DFT results

Q: What does DFT (PBEsol) give for Zn on the Al site in rhombohedral AlCu (R3̄m, #166) (1 out of 16)?
A: The substitution energy E_sub is 0.16 eV.

Task: estimate the PET-OMat-S (machine-learned potential) result for Mn on the Co site in orthorhombic RhCo (Amm2, #38) (doped at 1 in 16, biaxially strained by -1.2% in the (101̄0) plane).
Answer: substitution energy E_sub -0.30 eV